DFT results

r2SCAN on r2SCAN+rVV10 geometries predicts that an O atom (in OH; bonded to H, and to Si of the surface; donating an H bond to O) of reacted H2O2 (split into OH (on Si) and CH4O (with CH3 from the slab, with no bond to the surface)) on CH₃-functionalized a-SiO₂ with 4.1 Si-CH₃ sites per nm² (θ = 0.69 nm⁻²) (remark: one small patch, and a learned potential made the glass; other products may be lower) has an atoms-in-molecules (AIM) charge on O in the ground state of -1.51 e, a final-state partial charge on O from Bader analysis, including the charge of the core hole of -0.88 e and an adsorbate's uptake of Bader electrons in response to core ionisation (overstates the charge transfer) of 0.23.
r2SCAN on r2SCAN+rVV10 geometries gives a surface O atom (bonded to Hf, and to Hf of the adsorbate; accepting an H bond from O; level with the adsorbate-free surface's top heavy atom) beside the adsorbed product of the step O-H* + HfCp(NMe2)3 → O-Hf(NMe2)3* + CpH on hydroxylated m-HfO₂(1̄11) slab with 2.3 singly coordinated and 2.3 bridge-bonded OH groups per nm² of surface (θ = 0.76 nm⁻²) (remark: the product may have lower forms) an atoms-in-molecules (AIM) charge on O in the ground state of -1.24 e and a final-state partial charge on O from Bader analysis, including the charge of the core hole of -0.75 e.
r2SCAN on r2SCAN+rVV10 geometries predicts that a surface O atom (bonded to 3 Al; accepting an H bond from O; 2.9 Å below the adsorbate-free surface's top heavy atom) beside reacted SiCl2 (turned into Cl2HOSi (with OH from the slab, on Al)) on am-Al₂O₃ with a surface OH concentration of 7.2 per nm² (θ = 0.90 nm⁻²) (remark: one small patch, and a learned potential made the glass; the surface is metastable, as it has a lower form; other products may be lower) has an atoms-in-molecules (AIM) charge on O in the ground state of -1.63 e and a final-state partial charge on O from Bader analysis, including the charge of the core hole of -0.94 e.
r2SCAN predicts that a sulfur substitutional on oxygen in rutile SnO₂ (space group P4₂/mnm) (in the q = 0 charge state) has an average net Bader charge of 2 oxygen atoms at a distance of 4.3 Å from the defect centre of -1.28 e and an average net Bader charge of 2 oxygen atoms at a distance of 5.2 Å from the defect centre of -1.29 e.
r2SCAN on r2SCAN+rVV10 geometries gives a surface O atom (bonded to H, and to Si of the adsorbate; 1.8 Å above the adsorbate-free surface's top heavy atom) beside reacted SiH3Cl (split into ClSi (on Ir and O), 2 × H (on Ir) and OH (with O from the slab, with no bond to the surface)) on p(2×2)-O/Ir(111) (0.25 ML, fcc hollow) (θ = 0.98 nm⁻²) (remark: other products may be lower) an atoms-in-molecules (AIM) charge on O in the ground state of -1.43 e and a final-state partial charge on O from Bader analysis, including the charge of the core hole of -0.91 e.
r2SCAN on r2SCAN+rVV10 geometries gives an O atom (bonded to C and Ir; one of 6 alike) of gaseous tris(acetylacetonato)iridium (Ir(acac)3) (molecule in vacuo) an atoms-in-molecules (AIM) charge on O in the ground state of -1.10 e and a final-state partial charge on O from Bader analysis, including the charge of the core hole of -0.68 e.
r2SCAN predicts that F on O's site in cubic Y2O3 (space group Ia-3) (charge -1) has a Bader effective charge of an individual O atom at a distance of 3.2 Å from the defect center of -1.48 e, an average net Bader charge of 2 oxygen atoms at a distance of 3.3 Å from the defect centre of -1.48 e, a q_Bader(Y) for one atom 3.3 Å from the defect center (lower of 2 distinct values at this distance) of 1.38 e, a partial charge q from Bader analysis of one Y atom 3.3 Å away from the defect center, the higher in signed value of 2 types there of 2.23 e, a Bader effective charge of an individual O atom at a distance of 3.8 Å from the defect center of -1.45 e and a Bader effective charge of an individual O atom at a distance of 4.0 Å from the defect center of -1.48 e.
r2SCAN gives interstitial H in HfZrO4 (space group Pc) (polar orthorhombic phase, Hf and Zr in alternate (001) planes, charge +1, atom: O with 1 H at 0.98 Å, 2 Hf at 2.16 to 2.26 Å and 1 Zr at 2.35 Å, 1.0 Å from the defect) a QTAIM atomic charge of O in the ground state of -1.36 e and a change in O Bader charge relative to the perfect crystal of -0.04 e.
r2SCAN gives the oxygen–hydrogen complex (Oᵢ–Hᵢ) in monoclinic Ga₂O₃ (charge +1, on the O site with 3 Ga at 1.84 to 1.94 Å, atom: O with 1 O at 1.43 Å and 2 Ga at 1.87 to 1.95 Å, bonded to the defect's own O) a QTAIM atomic charge of O in the ground state of -0.71 e and a change in O Bader charge relative to the perfect crystal of 0.59 e.
r2SCAN gives a tin substitutional on indium in indium gallium zinc oxide InGaZnO₄ (space group P2/m) (row-type Ga/Zn order, net charge +1, at the In position surrounded by 6 O between 2.17 and 2.23 Å away) an average net Bader charge of 6 oxygen atoms at a distance of 2.1 Å from the defect centre of -1.29 e, an average net Bader charge of 6 indium atoms at a distance of 3.3 Å from the defect centre of 1.94 e, an average net Bader charge of 2 oxygen atoms at a distance of 3.4 Å from the defect centre of -1.30 e and a Bader effective charge of an individual Zn atom at a distance of 3.6 Å from the defect center of 1.34 e.
r2SCAN on r2SCAN+rVV10 geometries gives an O atom (in C5HF6O2; bonded to C, and to Ti of the surface; one of 2 alike) of reacted hexafluoroacetylacetone (enol) (split into C5HF6O2 (on Ti) and H (on O)) on clean anatase TiO₂(101) (θ = 0.86 nm⁻²) (remark: other products may be lower) an atoms-in-molecules (AIM) charge on O in the ground state of -1.21 e, a final-state partial charge on O from Bader analysis, including the charge of the core hole of -0.73 e, an adsorbate's uptake of Bader electrons in response to core ionisation (overstates the charge transfer) of 0.21 and a full span of initial-state O 1s XPS shifts within the set of like atoms (highest − lowest) of 0.09 eV.
r2SCAN on r2SCAN+rVV10 geometries gives a surface O atom (bonded to 2 Zr, and to Si of the adsorbate; 0.2 Å above the adsorbate-free surface's top heavy atom) beside reacted SiH2I2 (split into H2ISi (on O and Zr) and I (on Zr)) on bare (1̄11) surface of monoclinic ZrO₂ (θ = 0.75 nm⁻²) (remark: other products may be lower) an atoms-in-molecules (AIM) charge on O in the ground state of -1.52 e and a final-state partial charge on O from Bader analysis, including the charge of the core hole of -0.90 e.
r2SCAN predicts that Mg on Zn's site next to interstitial H in wurtzite ZnO (space group P63mc) (charge +1) has a Bader effective charge of an individual O atom at a distance of 0.9 Å from the defect center of -1.33 e, an average net Bader charge of 2 oxygen atoms at a distance of 2.5 Å from the defect centre of -1.36 e, an average net Bader charge of 2 zinc atoms at a distance of 2.7 Å from the defect centre of 1.27 e, a q_Bader(O) for one atom 2.8 Å from the defect center (lower of 2 distinct values at this distance) of -1.35 e, a partial charge q from Bader analysis of one O atom 2.8 Å away from the defect center, the higher in signed value of 2 types there of -1.27 e and a Bader effective charge of an individual Zn atom at a distance of 2.9 Å from the defect center of 1.22 e.
r2SCAN on r2SCAN+rVV10 geometries predicts that an O atom (in O4Ru; bonded to Ru, and to 2 Si of the surface; O-Ru 2.26 Å, O-surface Si 1.65 to 1.72 Å; one of 2 alike) of reacted RuO4 (split into Ru (on Si) and 4 × O (on Si)) on Cl/Si(100)-(2×1) (1 ML, one Cl per dimer atom) (θ = 0.85 nm⁻²) (remark: other products may be lower; less sure, as electrons probably drifted into a level that the hole pulls down) has a final-state partial charge on O from Bader analysis, including the charge of the core hole of -0.97 e and an adsorbate's uptake of Bader electrons in response to core ionisation (overstates the charge transfer) of 0.44.
r2SCAN gives the oxygen–oxygen complex (Oᵢ–Oᵢ) in bixbyite In₂O₃ (charge -2, atom: O with 4 In at 2.13 to 2.16 Å and 6 O at 2.55 to 2.64 Å, part of the defect) a QTAIM atomic charge of O in the ground state of -1.27 e and a change in O Bader charge relative to the perfect crystal of 0.02 e.